Calculated properties

Q: What does PET-OMat-S+D3(BJ) (machine-learned potential) give for rhombohedral C3Si3N8 (R3, rhombohedral)?
A: The elastic constant C44 is 126.5 GPa.

Q: What does PBE give for tetragonal Ti-Pt-Zn compound Ti2PtZn (P4mm, tetragonal)?
A: The density of states within about 0.2 eV of the Fermi level is 0.623 states/eV per atom and the mean Fermi velocity is 3.190 10⁵ m/s.

Q: What does MACE-MPA-0 (machine-learned potential) give for TiReS3Se (P3m1) (remark: doubtful: it includes the strain energy of another functional's geometry)?
A: The energy of formation is -0.65 eV/atom.

Q: What does PBE+D3(BJ) give for tetragonal cadmium tin zinc oxide (CdSn2ZnO4) (P4mm, tetragonal)?
A: The mean electron mass is 0.46 m_e.